When ordered CsPbCl1.5I1.5 [Pmmm, #47] is calculated with DFT (PBE), the average volume per atom is 45.3 Å³ per atom.
We ran DFT (PBE) on Cd4CF4 [I4/mmm, #139] (remark: doubtful) and found that its directional harmonic mean hole mass ⟨1/mh*⟩⁻¹ is 1.894 m₀.